Calculated properties

Task: estimate the LDA result for ordered SrZr0.5Ti0.5O3 (P4/mmm) (remark: doubtful: it includes the strain energy of another functional's geometry).
Answer: formation energy -3.56 eV per atom

Q: What does MACE-MPA-0 (machine-learned potential) give for HfGeN2 (P4/nmm)?
A: The formation energy is -0.80 eV per atom.

Task: estimate the PBE result for SnGa (Pm-3m).
Answer: formation energy 0.06 eV per atom

Task: estimate the PET-OMat-S (machine-learned potential) result for ordered In0.4Ga0.6P (R3m).
Answer: formation energy -0.31 eV per atom

Q: What does r²SCAN+rVV10 give for Zr6AgGa2 (P-62m) (remark: doubtful: it includes the strain energy of another functional's geometry)?
A: The formation energy is -0.31 eV per atom.

Task: estimate the optB88-vdW result for Cd2SrS3 (Cmmm).
Answer: formation energy -1.01 eV per atom

Q: What does PBEsol give for ScSbO4 (I4_1/amd)?
A: The formation energy is -2.17 eV per atom.

Q: What does MACE-MPA-0 (machine-learned potential) give for PbAuNd (P6_3mc)?
A: The formation energy is -0.66 eV per atom.

Task: estimate the MACE-MPA-0 (machine-learned potential) result for B5P3As2 (R3m).
Answer: formation energy -0.23 eV per atom

Q: What does PBE+U give for FeCaNa2F7 (Ima2)?
A: The formation energy is -3.21 eV per atom.

Q: What does PET-OMat-S (machine-learned potential) give for Au3Cu5Sn8 (Pm)?
A: The formation energy is -0.10 eV per atom.

Task: estimate the LDA result for Sn2PbCaO6 (P4/mmm).
Answer: formation energy -2.13 eV per atom

Task: estimate the PBE+U result for NaPCrO4 (R-3).
Answer: formation energy -2.38 eV per atom

Task: estimate the PBEsol result for MgSrF4 (P4/mmm).
Answer: formation energy -3.55 eV per atom

Q: What does PBE give for SnTi2PbS6 (P4/mmm)?
A: The formation energy is -0.77 eV per atom.

Q: What does SevenNet-0+D3(BJ) (machine-learned potential) give for SnO (Pmn2_1)?
A: The formation energy is -1.32 eV per atom.
In experiments on SnO (P4/nmm), the formation enthalpy is -280.7 kJ/mol (298 K).

Task: estimate the r2SCAN result for ScIn2YN4 (C2/m).
Answer: formation energy -0.98 eV per atom

Q: What does PBEsol give for NiMn3Li4O8 (R-3m) (remark: not the ground state)?
A: The formation energy is -1.81 eV per atom.

Task: estimate the rev-vdW-DF2 result for Zn3CSe (R32).
Answer: formation energy 0.16 eV per atom

Q: What does SevenNet-l3i5 (machine-learned potential) give for SnHfPb2O6 (R3m)?
A: The formation energy is -1.98 eV per atom.

Task: estimate the r2SCAN result for Li3AsO4 (Pmn21) (remark: doubtful: it includes the strain energy of another functional's geometry).
Answer: formation energy -2.13 eV per atom
Measurements on it find a formation enthalpy of -1702.4 kJ/mol (298 K).

Q: What does PBE give for RbAu3Se2 (P-3m1)?
A: The formation energy is -0.46 eV per atom.

Q: What does SCAN give for ordered Cd0.5Zn0.5S (P-4m2) (remark: doubtful: it includes the strain energy of another functional's geometry)?
A: The formation energy is -0.85 eV per atom.

Task: estimate the PBE result for a 2D sheet of SbAlSe2Te.
Answer: formation energy -0.36 eV per atom

Q: What does PBEsol give for SnK2BrClI4 (I4mm)?
A: The formation energy is -1.14 eV per atom.

Q: What does WC give for GaBNSb (Pmn2_1) (remark: doubtful: it includes the strain energy of another functional's geometry)?
A: The formation energy is 0.03 eV per atom.

Q: What does PBE give for 18R-ZnS?
A: The formation energy is -0.80 eV per atom.
As measured, ZnS (phase not stated) has a formation enthalpy of -205.98 kJ/mol (298.15 K).

Q: What does PBEsol give for SnSi5 (Imm2)?
A: The formation energy is 0.06 eV per atom.

Task: estimate the LDA result for In3P2As (P3m1).
Answer: formation energy -0.21 eV per atom

Task: estimate the r2SCAN result for ordered In0.5Ga0.5P0.5As0.5 (C2) (C2 ordering) (remark: doubtful: it includes the strain energy of another functional's geometry).
Answer: formation energy -0.40 eV per atom

Task: estimate the PBEsol result for PbSnSi (Cm).
Answer: formation energy 0.24 eV per atom

Task: estimate the PBE result for PtCr3SeTe3 (P3m1) (remark: doubtful: it includes the strain energy of another functional's geometry).
Answer: formation energy -0.05 eV per atom